K2HfO3 (P63/mcm)
functional: hybrid DFT (HSE06)
theoretical E_g: 5.8 eV

yttrium palladium sulfide YPd3S4 (Pm-3n), (111) facet
functional: DFT (r2SCAN)
work function φ: 4.7 eV

double perovskite Ba2MnMoO6
functional: r2SCAN+U
mass density: 6.28 g cm⁻³
energy relative to the most stable decomposition products: -37 meV per atom

calcium vanadium oxide Ca2VO3 (C2/m), temperature: 300, mass of: V, mass: 10.0
functional: Boltzmann equation in r2SCAN+U, with V's mass set to 10
mean phonon Γ/ω at room temperature (r2SCAN+U BTE, atomic mass of one species altered): 0.79 %
4ph share of the total scattering rate of heat-carrying phonons at room temperature (r2SCAN+U phonon BTE, mass substitution on one element): 4.5 %
phonon mean free path at 50% cumulative lattice thermal conductivity at room temperature (BTE, r2SCAN+U, one element's mass changed): 74.3 nm

scandium gallium oxide Sc3GaO6 (Ia-3)
functional: hybrid DFT (HSE06)
magnetization M: 0.0 Bohr magnetons per atom

P4Se5 (P2_1)
functional: r2SCAN+rVV10
magnetization M: 0.0 Bohr magnetons per atom

GeSiS4 (I-4)
functional: r2SCAN+rVV10 with independent particles and HSE06's gap, at 589 nm
refractive-index anisotropy Δn at 589 nm (when below the direct energy gap): 0.057
index of refraction at λ = 589 nm (if hν is below the direct bandgap): 2.44

HgZnSeS (R3m)
functional: AMSET without the carriers' screening of phonons (r2SCAN's bands fitted to HSE06's, with spin-orbit coupling)
μ_h (AMSET, 600 K): 11 cm² V⁻¹ s⁻¹
p-type PF_max (AMSET, 600 K): 13.8 μW/(cm K²)
Seebeck coefficient calculated with AMSET at 600 K and a hole concentration of 10¹⁹ cm⁻³: 426 μV/K
p-type zT_max at 600 K for an assumed κ_lat: 0.45
hole mobility μ_h at 600 K along the second-highest-mobility axis (AMSET): 13 cm² V⁻¹ s⁻¹
Fröhlich scattering rate for holes in the pristine material at 600 K: 210.9 per ps

Ga2Te5 (digallium pentatelluride) (I4/m)
functional: HSEsol
high-frequency dielectric constant ε_∞: 12.75
lowest optical phonon frequency at Γ: 65 cm⁻¹
maximum zone-center phonon frequency with LO-TO splitting: 241 cm⁻¹

pyrochlore Lu2Ru2O7
functional: Meep, on r2SCAN with the gap of HSE06
photomask dense-line image contrast: 99.9 %
mask ΔBF between two pitches: 15.5 nm

rhodium tin telluride RhSnTe (P2_1/c)
functional: r2SCAN+rVV10
magnetization M: 0.0 Bohr magnetons per atom

molybdenum technetium selenide Mo2TcSe4 (P-1)
functional: r2SCAN+rVV10
phonon mean free path at 50% cumulative lattice thermal conductivity at room temperature (BTE, r2SCAN): 102.1 nm
relative weight of four-phonon processes in the scattering of heat-conducting phonons at room temperature (r2SCAN Boltzmann transport): 2.1 %

magnesium vanadium oxide Mg2VO3 (C2/m)
functional: r2SCAN+U
magnetization M: 0.0 Bohr magnetons per atom

magnesium aluminum tin arsenide MgAl2SnAs4 (I-42m)
functional: r2SCAN+rVV10
κ_lat along the a axis at room temperature from the phonon Boltzmann equation in r2SCAN: 21.11 W/mK
phonon thermal conductivity along b at room temperature from r²SCAN Boltzmann transport calculations: 21.11 W/mK
c-axis lattice thermal conductivity at room temperature from the Boltzmann transport equation with r2SCAN: 18.60 W/mK
phonon mean free path at 50% cumulative lattice thermal conductivity at room temperature (BTE, r2SCAN): 238.3 nm
isotropic average of the lattice thermal conductivity tensor at room temperature without isotopic disorder (phonon Boltzmann equation, r2SCAN meta-GGA): 20.84 W/mK
relative weight of four-phonon processes in the scattering of heat-conducting phonons at room temperature (r2SCAN Boltzmann transport): 10.0 %

magnesium mercury zinc selenide Mg2HgZnSe4 (I-42m)
functional: r2SCAN, harmonic
lowest optical phonon frequency ω_opt(Γ) in r2SCAN (< 0 if imaginary): 41 cm⁻¹
ω_max(Γ) (r2SCAN, no LO-TO splitting): 287 cm⁻¹
min. cell-doubling phonon freq. (r2SCAN, imaginary as negative): 31 cm⁻¹
r²SCAN minimum phonon frequency (negative if imaginary, otherwise set to 0): 0 cm⁻¹
ω_max (r2SCAN): 325 cm⁻¹
first moment of the normalized r2SCAN phonon density of states: 159 cm⁻¹

V3CAs (Cmcm)
functional: DFT (PBEsol)
B_0: 209 GPa